formula & space group & functional & result \\
\hline
CaAgSF & No. 166 & r²SCAN+rVV10 & formation energy -2.22 eV per atom \\
KNa2Ge3S6 & P-1 & HSEsol & volume 25.9 Å³ per atom \\